First-principles data

amorphous SiO2 with 4.1 OH per nm², reaction O-H* + Ru(EtCp)(dmpd) → O-Ru(EtCp)* + Hdmpd (Ru(EtCp)(dmpd) = (2,4-dimethylpentadienyl)(ethylcyclopentadienyl)ruthenium) at a full inhibitor layer of bis(dimethylamino)dimethylsilane (bound by SiMe2(NMe2)2 + H* → SiC4H12N* + C2H7N; 2.1 per nm²), less one molecule per cell,, 1.45 nm² cell, gas at 10 Pa
functional: transition-state theory on HSE06-D3(BJ)//r2SCAN+rVV10
remark: not checked against measurements; from a constrained structure, not a true saddle; one patch of a glass that a learned potential made; the reference layer relaxed to a lower form; the slab has a lower form; with estimated vibrations
log10 of the net rate per site in s⁻¹, ignoring competing reactions (150 °C): -7.1
log10 of the net rate per site in s⁻¹, ignoring competing reactions (250 °C): -5.0
log10 of the net rate per site in s⁻¹, ignoring competing reactions (350 °C): -4.2

amorphous HfO2 with 6.7 OH per nm², reaction CF3C2H4SH → C3H4F3S* + H* (by S-H scission), 1.19 nm² cell, gas at 10 Pa
functional: transition-state theory on optB88-vdW//r2SCAN+rVV10
remark: r2SCAN+rVV10 missed its lab check on sticking probabilities; one patch of a glass that a learned potential made; the product can fall back, so it assumes a further step that takes 1 s; the product is barely a minimum; with estimated vibrations
log10 of the net rate per site in s⁻¹, ignoring competing reactions (150 °C): -2.3
log10 of the net rate per site in s⁻¹, ignoring competing reactions (250 °C): -4.6
log10 of the net rate per site in s⁻¹, ignoring competing reactions (350 °C): -6.1
log10 of the net rate per site in s⁻¹, ignoring competing reactions (450 °C): -7.2

a-Al2O3 with a surface OH coverage of 7.2 per nm², reaction Hacac → acac* + H* (by O-H scission; Hacac = acetylacetone (enol)), 1.11 nm² periodic slab, gas held at 10 Pa
functional: transition-state theory on r2SCAN+rVV10
remark: this method missed its lab check on sticking probabilities; a lower path may exist; one patch of a glass that a learned potential made; the product can fall back, so it assumes a further step that takes 1 s; the slab has a lower form; with estimated vibrations
log10 of the net rate per site in s⁻¹, ignoring competing reactions (150 °C): -3.5
log10 of the net rate per site in s⁻¹, ignoring competing reactions (250 °C): -4.6
log10 of the net rate per site in s⁻¹, ignoring competing reactions (350 °C): -6.2
log10 of the net rate per site in s⁻¹, ignoring competing reactions (450 °C): -7.4

bare (0001) face of ruthenium, reaction [C2H5O]* + HfCp(NMe2)3 → NMe2* + [C2H5O]Hf(C5H5)(NMe2)2 (HfCp(NMe2)3 = (cyclopentadienyl)tris(dimethylamido)hafnium) at a full inhibitor layer of ethanol (bound by EtOH → C2H5O* + ½ H2; 5.7 per nm²), 1.57 nm² periodic slab, gas held at 10 Pa
functional: transition-state theory on rev-vdW-DF2//r2SCAN+rVV10
remark: not checked against measurements; a lower path may exist; an inhibitor lifts off the surface, over an unknown barrier; from a constrained structure, not a true saddle; with estimated vibrations
log10 of the net rate per site in s⁻¹, ignoring competing reactions (150 °C): -21.0
log10 of the net rate per site in s⁻¹, ignoring competing reactions (250 °C): -18.3
log10 of the net rate per site in s⁻¹, ignoring competing reactions (350 °C): -16.5

amorphous Si3N4 with 4.3 NH2 and 4.3 NH per nm², reaction [C2H3O2]* + HfCp2Cl2 → Cl* + [C2H3O2]Hf(C5H5)2Cl (HfCp2Cl2 = dichlorobis(cyclopentadienyl)hafnium) at a full inhibitor layer of acetic acid (bound by AcOH + NH2* → C2H3O2* + NH3; 4.3 per nm²), 1.16 nm² cell, gas at 10 Pa
functional: transition-state theory on HSE06-D3(BJ)//r2SCAN+rVV10
remark: not checked against measurements; from a constrained structure, not a true saddle; its edge-sharing tetrahedra may be unusually reactive; one patch of a glass that a learned potential made; the slab has a lower form; with estimated vibrations
log10 of the net rate per site in s⁻¹, ignoring competing reactions (150 °C): -24.2
log10 of the net rate per site in s⁻¹, ignoring competing reactions (250 °C): -20.0
log10 of the net rate per site in s⁻¹, ignoring competing reactions (350 °C): -17.2

bare (111) face of copper, reaction C2H5O* + H2 → EtOH + H* at a full inhibitor layer of ethanol (bound by EtOH → C2H5O* + ½ H2; 4.7 per nm²), 1.48 nm² periodic slab, gas held at 10 Pa
functional: transition-state theory on rev-vdW-DF2//r2SCAN+rVV10
remark: r2SCAN+rVV10 missed its lab check on layers' densities and losses
log10 of the net rate per site in s⁻¹, ignoring competing reactions (150 °C): -2.9
log10 of the net rate per site in s⁻¹, ignoring competing reactions (250 °C): -1.8
log10 of the net rate per site in s⁻¹, ignoring competing reactions (350 °C): -1.1
log10 of the net rate per site in s⁻¹, ignoring competing reactions (450 °C): -0.5

bare TiN(100), reaction Mo(NtBu)2(NMe2)2 → Mo(NtBu)2(NMe2)* + NMe2* (Mo(NtBu)2(NMe2)2 = bis(tert-butylimido)bis(dimethylamido)molybdenum) at a full inhibitor layer of acetylacetone (enol) (bound by Hacac → C5H7O2* + ½ H2; 3.4 per nm²), less one molecule per cell,, 1.78 nm² cell, gas at 10 Pa
functional: transition-state theory on optB88-vdW//r2SCAN+rVV10
remark: not checked against measurements; a product has no bond to the surface, and might desorb; an unconfirmed saddle; with estimated vibrations
log10 of the net rate per site in s⁻¹, ignoring competing reactions (150 °C): -24.5
log10 of the net rate per site in s⁻¹, ignoring competing reactions (250 °C): -21.2
log10 of the net rate per site in s⁻¹, ignoring competing reactions (350 °C): -19.0

bare W(110), reaction HfCl4 → HfCl3* + Cl* at a full inhibitor layer of 1-hexyne (bound by BuCCH → C6H9* + ½ H2; 5.4 per nm²), less one molecule per cell,, 1.48 nm² cell, gas at 10 Pa
functional: transition-state theory on optB88-vdW//r2SCAN+rVV10
remark: not checked against measurements; from a constrained structure, not a true saddle; other bonds change too; the product can fall back, so it assumes a further step that takes 1 s; the top may be a constrained point on the way into the layer; with estimated vibrations
log10 of the net rate per site in s⁻¹, ignoring competing reactions (150 °C): -14.4
log10 of the net rate per site in s⁻¹, ignoring competing reactions (250 °C): -14.4
log10 of the net rate per site in s⁻¹, ignoring competing reactions (350 °C): -14.3

amorphous InGaZnO4 with 6.9 OH per nm², reaction O-H* + Ru(tmm)(CO)3 → O-Ru(CO)3(tmm·H)* (Ru(tmm)(CO)3 = tricarbonyl(trimethylenemethane)ruthenium) at a full inhibitor layer of butanethiol (bound by BuSH + OH* → C4H9S* + H2O; 5.2 per nm²), 1.16 nm² cell, gas at 10 Pa
functional: transition-state theory on rev-vdW-DF2//r2SCAN+rVV10
remark: not checked against measurements; from a constrained structure, not a true saddle; one patch of a glass that a learned potential made; the final products' energy is unknown; the slab has a lower form; with estimated vibrations
log10 of the net rate per site in s⁻¹, ignoring competing reactions (150 °C): -56.7
log10 of the net rate per site in s⁻¹, ignoring competing reactions (250 °C): -46.1
log10 of the net rate per site in s⁻¹, ignoring competing reactions (350 °C): -38.8

bare Mo(110), reaction Mo-[C5H13O2Si]* + MoO2Cl2 → Mo-MoOCl2(O[C5H13O2Si])* at a full inhibitor layer of trimethoxy(propyl)silane (bound by Si(nPr)(OMe)3 → SiC5H13O2* + CH2O* + ½ H2; 2.0 per nm²), 1.54 nm² cell, gas at 10 Pa
functional: transition-state theory on rev-vdW-DF2//r2SCAN+rVV10
remark: not checked against measurements; from a constrained structure, not a true saddle; the adsorbed precursor is ionized, so this holds only at about one per cell; the product can fall back, so it assumes a further step that takes 1 s; the top may be a constrained point on the way into the layer; with estimated vibrations
log10 of the net rate per site in s⁻¹, ignoring competing reactions (250 °C): 1.9
log10 of the net rate per site in s⁻¹, ignoring competing reactions (400 °C): -1.6
log10 of the net rate per site in s⁻¹, ignoring competing reactions (550 °C): -3.9

a-TiO2 with a surface OH coverage of 4.1 per nm², reaction O-[C4H12NSi]* + MoO2Cl2 → O-MoOCl2(O[C4H12NSi])* at a full inhibitor layer of bis(dimethylamino)dimethylsilane (bound by SiMe2(NMe2)2 + H* → SiC4H12N* + C2H7N; 2.0 per nm²), 1.46 nm² periodic slab, gas held at 10 Pa
functional: transition-state theory on rev-vdW-DF2//r2SCAN+rVV10
remark: not checked against measurements; one patch of a glass that a learned potential made; the product can fall back, so it assumes a further step that takes 1 s; with estimated vibrations
log10 of the net rate per site in s⁻¹, ignoring competing reactions (250 °C): -6.4
log10 of the net rate per site in s⁻¹, ignoring competing reactions (400 °C): -8.2
log10 of the net rate per site in s⁻¹, ignoring competing reactions (550 °C): -9.3